Simulation summary

Crystal  Space group  Case  Theory  Result
cobalt ruthenium fluoride (CoRuF₆)  R3̄  (0001) facet, top layer half a layer of Co, then 3 F  r2SCAN+U  outward relaxation of surface Co atoms relative to the slab center -2.05 Å
C₇H₈CuIN₂O (010)  P1̄  top layer H (out of CH), then 2 H, C, H, CO, C, CNH₂, C, C (out of CH) and CH  r2SCAN+rVV10  outward relaxation of surface H atoms relative to the slab center -0.06 Å
hcp Cd  P63/mmc  (10-11) surface, ending in Cd over Cd  r2SCAN meta-GGA  outward relaxation of surface Cd atoms relative to the slab center 0.10 Å
ditantalum boride (101)  I4/mcm  top layer Ta, then B  r2SCAN meta-GGA  outward relaxation of surface Ta atoms relative to the slab center -0.10 Å
scandium rhodium oxide (ScRhO₃)  P2₁/c  (101̄) facet, top layer half a layer of O, then Sc  r2SCAN meta-GGA  outward relaxation of surface O atoms relative to the slab center -0.11 Å
YAP (yttrium orthoaluminate)  -  (001) facet, top layer 2 O, then O  r2SCAN meta-GGA  outward relaxation of surface O atoms relative to the slab center -0.18 Å
BiAsS3  Pnma  (101) surface, ending in S over AsS and S  r2SCAN+rVV10  outward relaxation of surface S atoms relative to the slab center 0.24 Å
lithium holmium antimonide (Li₃HoSb₂)  P3̄m1  (0001) facet, top layer half a layer of Li, then Li and Sb  r2SCAN meta-GGA  outward relaxation of surface Li atoms relative to the slab center -0.48 Å
intermetallic Co₂Pt₃ (105)  I4/mmm  top layer Co₂Pt₃, then Co₂Pt₃  r2SCAN meta-GGA  outward relaxation of surface Pt atoms relative to the slab center 0.00 Å; outward relaxation of surface Co atoms relative to the slab center -0.07 Å
cubic zirconium nitride (110)  -  top layer ZrN, then ZrN  r2SCAN meta-GGA  outward relaxation of surface Zr atoms relative to the slab center -0.13 Å; outward relaxation of surface N atoms relative to the slab center -0.11 Å
hafnium molybdenum carbide (Hf₃MoC₄)  R3̄m  (0001) facet, top layer half a layer of Mo, then C  r2SCAN meta-GGA  outward relaxation of surface Mo atoms relative to the slab center -0.28 Å
antiperovskite Fe₃SnC (110)  -  top layer half a layer of Fe, then FeSnC  r2SCAN meta-GGA  outward relaxation of surface Fe atoms relative to the slab center -0.35 Å
thulium iron oxide (TmFe₂O₄)  R3̄m  (101̄4) facet, top layer O, then FeO  r2SCAN meta-GGA  outward relaxation of surface O atoms relative to the slab center -0.33 Å
tungsten cobalt boride (WCoB)  Pnma  (001) facet, top layer Co, then B  r2SCAN meta-GGA  outward relaxation of surface Co atoms relative to the slab center -0.14 Å
barium indium gallium oxide (Ba₂InGaO₅)  Imma  (110) facet, top layer half a layer of InO, then Ba  r2SCAN meta-GGA  outward relaxation of surface O atoms relative to the slab center -0.56 Å; outward relaxation of surface In atoms relative to the slab center -0.52 Å
potassium niobium sulfide (KNbS₂)  P6₃/mmc  (0001) facet, top layer half a layer of K, then S  r2SCAN meta-GGA  outward relaxation of surface K atoms relative to the slab center -0.16 Å
NdGa2  P6/mmm  (10-10) surface, ending in Ga over Nd  r2SCAN meta-GGA  outward relaxation of surface Ga atoms relative to the slab center 0.08 Å
Ba₂Ta₆O₁₅(TeO₃)₂ (201̄)  C2/m  top layer half a layer of O, then 3 O  r2SCAN meta-GGA  outward relaxation of surface O atoms relative to the slab center -0.22 Å
Hf3ZrBN3  Pm-3m  (110) surface, ending in half a plane of Hf2N2 over HfZrBN  r2SCAN meta-GGA  outward relaxation of surface Hf atoms relative to the slab center -0.20 Å; outward relaxation of surface N atoms relative to the slab center -0.17 Å
Y-211 (Y211)  -  (011) facet, top layer Cu, then 2 O  r2SCAN meta-GGA  outward relaxation of surface Cu atoms relative to the slab center -0.62 Å
bismuth oxysulfide (101)  I4/mmm  top layer Bi, then O  r2SCAN meta-GGA  outward relaxation of surface Bi atoms relative to the slab center -0.13 Å
barium titanium sulfide (Ba₂TiS₄)  Pnma  (010) facet, top layer S, then Ba₂TiS₂  r2SCAN+rVV10  outward relaxation of surface S atoms relative to the slab center -0.11 Å
barium yttrium gallium telluride (Ba₂YGaTe₅)  Cmc2₁  (100) facet, top layer half a layer of Ba₂YGaTe₅, then Ba₂YGaTe₅  r2SCAN+rVV10  outward relaxation of surface Ba atoms relative to the slab center -0.11 Å; outward relaxation of surface Y atoms relative to the slab center -0.52 Å; outward relaxation of surface Ga atoms relative to the slab center -0.53 Å
scandium iron carbide (ScFeC₂)  P4/nmm  (001) facet, top layer ScC, then C  r2SCAN meta-GGA  outward relaxation of surface Sc atoms relative to the slab center -0.14 Å; outward relaxation of surface C atoms relative to the slab center 0.01 Å
TcSbO₂F₈ (010)  P2₁/c  top layer half a layer of O₂F₂, then Tc, 2 F, F, 2 F, SbOF₂, SbOF₂, 2 F, F, 2 F, Tc, O₂F₂ and Tc  r2SCAN+rVV10  outward relaxation of surface F atoms relative to the slab center 0.02 Å; outward relaxation of surface O atoms relative to the slab center -0.31 Å
HgO  P3221  (10-10) surface, ending in O over Hg  r2SCAN+rVV10  outward relaxation of surface O atoms relative to the slab center -0.08 Å
intermetallic SrCaSn (101)  Pnma  top layer SrSn, then Sr  r2SCAN meta-GGA  outward relaxation of surface Sr atoms relative to the slab center 0.12 Å; outward relaxation of surface Sn atoms relative to the slab center -0.18 Å
intermetallic ScNi₂ (100)  Fd3̄m  top layer half a layer of Ni, then Sc  r2SCAN meta-GGA  outward relaxation of surface Ni atoms relative to the slab center -0.21 Å
1:2 ordered perovskite barium calcium niobate (011̄2)  -  top layer half a layer of O, then BaNb  r2SCAN meta-GGA  outward relaxation of surface O atoms relative to the slab center 0.31 Å
BaGeO3  P212121  (001) surface, ending in O over Ba  r2SCAN meta-GGA  outward relaxation of surface O atoms relative to the slab center -0.12 Å
La₃AuSiS₇ (112̄0)  P6₃  top layer half a layer of Au₂Si₂S₂, then S  r2SCAN meta-GGA  outward relaxation of surface Au atoms relative to the slab center -0.31 Å; outward relaxation of surface Si atoms relative to the slab center -0.92 Å; outward relaxation of surface S atoms relative to the slab center -0.19 Å
AsPO₄ (100)  Pnma  top layer O (out of PO), then P (out of PO) and 2 O  r2SCAN+rVV10  outward relaxation of surface O atoms relative to the slab center -0.17 Å